DFT results

When tricarbonyl(trimethylenemethane)ruthenium adsorbed on a full inhibitor layer of CF3C2H4SH (bound by CF3C2H4SH → C3H4SF3* + ½ H2; 5.7 per nm²) on clean Ru(0001) (slab cell with a surface area of 1.57 nm²) is calculated with r2SCAN+rVV10, the shortest carbon–fluorine distance, from the molecule to an inhibitor is 3.06 Å, the height of the precursor's Ru relative to the undisturbed layer's topmost non-H atom is 4.1 Å and the net molecular charge in the adsorbed state (Bader partitioning) is 0.03 e.
We ran r2SCAN+rVV10 on Mo(CO)6 adsorbed on a full inhibitor layer of CF3COOH (bound by CF3COOH → C2O2F3* + ½ H2; 5.6 per nm²), less one molecule per cell, on bare TiN(100) (1.78 nm² cell) and found that its shortest carbon–fluorine distance, from the molecule to an inhibitor is 2.97 Å, its height of the precursor's Mo relative to the undisturbed layer's topmost non-H atom is 2.0 Å and its net molecular charge in the adsorbed state (Bader partitioning) is 0.02 e.